First-principles data

Within GGA-PBE, Sn6Cr2Hf3 (space group Pmmn) is found to have a formation enthalpy of 0.0 eV/atom.
Within PET-OMat-S (machine-learned potential), Sn2K2Se5 (space group C2/c) is found to have a formation enthalpy of -0.7 eV/atom.